Computed values

We ran the study of doping limits (r2SCAN, against HSE06's band edges) on cubic ordered Mg₀.₇₅Zn₀.₂₅Te (space group P4̄3m) and found that its n-type pinning energy below the CBM is 0.198 eV.